DFT results

At the DFT-r2SCAN level, Rh$_{2}$La$_{3}$Ca$_{2}$ (C2/m) shows a stiffness matrix element C$_{44}$ of 19.6 GPa, a stiffness matrix element C$_{55}$ of 14.4 GPa, a stiffness matrix element C$_{66}$ of 18.2 GPa, a stiffness matrix element C$_{15}$ of 3.4 GPa, a stiffness matrix element C$_{25}$ of -1.0 GPa and a stiffness matrix element C$_{35}$ of -0.7 GPa. According to DFT-r2SCAN, NbSr$_{3}$O$_{6}$ (P2$_{1}$/c) has an electronic density of states at the Fermi level N(E$_{F}$) of 0.31 per eV per atom. According to r²SCAN+rVV10, C$_{8}$H$_{10}$BLiO$_{10}$ (P$\bar{1}$) has a stiffness matrix element C$_{45}$ of 1.6 GPa, a stiffness matrix element C$_{46}$ of 1.3 GPa and a stiffness matrix element C$_{56}$ of 0.7 GPa. At the DFT-r2SCAN level, AlTa$_{3}$ (Pm$\bar{3}$n) shows an unscreened free-carrier plasma energy ħω_p of 4.60 eV, a lowest bulk plasmon energy of 19.71 eV, a solar absorptance of an opaque sample of 39 %, a VLT (10 nm film) of 16 % and an average interband contribution to Im(ε) in the 800–2500 nm range of 34. At the DFT-r2SCAN level, Zn$_{6}$CuNi (I4/mmm) shows a Drude plasma energy ħΩ_p of 7.64 eV, an rms electron group velocity at E$_{F}$ of 11.6 ×10⁵ m/s, a product of electrical resistivity ρ and carrier mean free path λ of 10.0 ×10⁻¹⁶ Ω m², an ω$_{p}$,min of 6.48 eV, a ħω_p (max) of 8.16 eV and a product of resistivity and electron mean free path along the most favourable axis of 8.70 ×10⁻¹⁶ Ω m². According to r²SCAN+U, TaCrYO$_{6}$ (P$\bar{3}$1c) has a m$_{e}$* of 1.80 m₀. According to DFT-r2SCAN, Pr$_{2}$SiO$_{7}$C (P$\bar{1}$) has an electron effective mass for density of states calculations of 3.9 m₀, an effective density of states for electrons at T = 300 K of 1.9e+20 cm^-3, a CB1–CB2 separation of 0.35 eV, an effective hole mass of 3.1 m₀, a density of states effective mass of holes of 3.7 m₀ and a valence band effective density of states N$_{v}$ at 300 K of 1.8e+20 cm^-3. According to DFT-r2SCAN, SnLi$_{2}$S$_{3}$ (C2/c) has an effective electron mass at 9° to the c direction of 0.58 m₀, an electron effective mass along b of 1.3 m₀ and a m$_{e}$* (9° from a*) of 2.5 m₀.